DFT results

1. Pb2Hg3SeTe4 (space group I4mm): r2SCAN DOS within ~0.2 eV of EF 0.362 states/eV per atom
2. HgCoS2 (space group #194): PBEsol DOS within ~0.2 eV of EF 0.499 states/eV per atom
3. Sr2CuAuIn4 (space group #38): r2SCAN (remark: doubtful) DOS within ~0.2 eV of EF 0.392 states/eV per atom
4. HfRh4Zn2Si (space group P4/mmm): PBEsol DOS within ~0.2 eV of EF 0.215 states/eV per atom, polycrystalline shear modulus in the Voigt-Reuss-Hill approximation 86.47 GPa, Young's modulus E in the Hill approximation 229.3 GPa, c11 331.1 GPa, c12 140.1 GPa, c13 188.6 GPa
5. NiAu2Cu5 (space group #47), on the lattice of NiZn2Cu5: WC DOS within ~0.2 eV of EF 0.379 states/eV per atom
6. Hg2PoTe (space group P4/mmm): LDA DOS within ~0.2 eV of EF 0.568 states/eV per atom, average vF 7.818 10⁵ m/s
7. Sc2OsAu (space group #123): HSEsol DOS within ~0.2 eV of EF 0.341 states/eV per atom, average vF 7.410 10⁵ m/s, polycrystalline shear modulus in the Voigt-Reuss-Hill approximation 59.78 GPa, Young's modulus E in the Hill approximation 157.5 GPa, c11 252.4 GPa, c12 94.88 GPa
8. TiHg (space group P4/nmm): MN15-L DOS within ~0.2 eV of EF 0.521 states/eV per atom, average vF 2.881 10⁵ m/s, spin polarisation in the vicinity of the Fermi level 72.95 %, highest spin magnetic moment among all atomic sites 1.540 μB
9. WTlF6 (space group #148): r2SCAN DOS within ~0.2 eV of EF 2.009 states/eV per atom
10. Au5Al3 (space group #65), on the lattice of Pt5Al3: TM DOS within ~0.2 eV of EF 0.242 states/eV per atom
11. LiHf2Cl6 (space group #162), at 2 GPa: HISS DOS within ~0.2 eV of EF 0.524 states/eV per atom
12. Zr2NbS3Te3 (space group P3m1): optB88-vdW DOS within ~0.2 eV of EF 0.559 states/eV per atom